{"compound": "Ba₂Pt₆GaGe", "space_group": "R3̄m", "system": "Rb_Ba center, sublattice concentration 1/6", "method": "BEEF-vdW", "substitution energy E_sub [eV]": 1.95}
{"compound": "Fr₄AuBr₃", "space_group": "Cmmm", "system": "Zn_Au center, sublattice concentration 1/4", "method": "HSE06 hybrid DFT", "substitution energy E_sub [eV]": 1.71}